DFT results

Ga8Te3S5 [P1], Br substituting for S (site 4 of 5), 1 in 10 | r2SCAN+D3(BJ) (remark: doubtful) | substitutional energy: 1.22 eV